First-principles data

crystal & symmetry & case & functional & result \\
\hline
orthorhombic PrWN3 (praseodymium tungsten nitride) & No. 33 & (010) surface plane & r²SCAN & specific surface energy 1.5 J m-2 \\
Cu$_{2}$Si$_{3}$B$_{2}$S$_{10}$ & C222, #21 & bands: hse06, direction: fastest, kelvin: 300, field: 20, length: 50 & ensemble Monte Carlo (on r²SCAN's valleys corrected by HSE06) & electron drift mobility in the field direction from Monte Carlo simulation 170 cm² V⁻¹ s⁻¹ \\
LiY$_{2}$S$_{3}$ & C2/m, #12 & - & r²SCAN, from the optical spectrum & free-carrier plasma frequency ω$_{p}$ 3.89 eV \\
SrAuAl$_{4}$ & Cmcm, #63 & start: r²SCAN & G₀W₀@r²SCAN & inelastic lifetime τ of 2 eV electrons in the G0W0 approximation 13.5 fs; inelastic mean free path of electrons at 2 eV from one-shot GW 7.2 nm; hot-hole lifetime at 2 eV (G0W0) 8.3 fs; hot-hole inelastic mean free path λ$_{h}$ at 2 eV from one-shot GW 4.9 nm; inelastic mean free path of electrons at 5 eV from one-shot GW 1.4 nm \\
LiCuO2 & R-3m & - & r²SCAN+U & total magnetic moment per atom 0.0 μB per atom \\
SnICl & Pnma, #62 & - & r²SCAN, without spin-orbit coupling, averaged at 300 K, over all directions & average effective mass of holes 2.41 m_e \\
LaSiAsP$_{2}$ & Pna2$_{1}$, #33 & - & r²SCAN & crystal density 4.43 g cm⁻³; signed distance to the hull of all other phases (positive above) -33 meV/atom; cohesion energy 4.53 eV atom⁻¹ \\
Co2Al4O9 & C2/m & - & GW (G₀W₀@r²SCAN) & theoretical band gap 3.3 eV \\